At the RPBE ΔSCF on r2SCAN+rVV10 geometries level, a surface Ta atom (bonded to 3 N, and to O of the adsorbate; level with the adsorbate-free surface's top heavy atom; one of 6 alike) beside reacted RuO4 (split into Ru (on Ta) and 4 × O (on Ta)) on bare θ-TaN(0001), ending in Ta (adsorbate coverage of 1.12 per nm²) (remark: its lab check passed, but had no case like this; the surface is metastable, as it has a lower form; its calibration, in a metal, may not carry over; other products may be lower) shows a BE(Ta 4f7/2) relative to the Fermi edge with single-line experimental calibration of 22.98 eV.

At the PBEsol ΔSCF on r2SCAN+rVV10 geometries level, a surface Ta atom (bonded to 10 Ta, and to 3 C of the adsorbate; 0.1 Å below the adsorbate-free surface's top heavy atom) beside reacted hexafluorobutadiene (split into 4 × F (on Ta) and C4F2 (on Ta)) on bare (110)-oriented tantalum surface (adsorbate coverage of 0.81 per nm²) (remark: its lab check passed, but had no case like this; other products may be lower) shows a BE(Ta 4f7/2) relative to the Fermi edge with single-line experimental calibration of 21.91 eV and a Ta 4f7/2 chemical shift referenced to the substrate's own Ta 4f7/2 line of 0.34 eV.

According to r2SCAN ΔSCF on r2SCAN+rVV10 geometries, a Ta atom (bonded to 5 F, and to O of the surface) of intact adsorbed TaF5 on α-cristobalite SiO2(101) with 2.4 OSiMe3 and 2.4 OH per nm² (coverage 0.61 per nm²) (remark: its lab check passed, but had no case like this; one of several forms of this termination; its calibration, in a metal, may not carry over; less sure, as electrons probably drifted into a level that the hole pulls down; less sure for a transition metal in a compound) has a BE(Ta 4f7/2) relative to E_vac of the surface prior to adsorption (single-line experimental calibration) of 33.72 eV.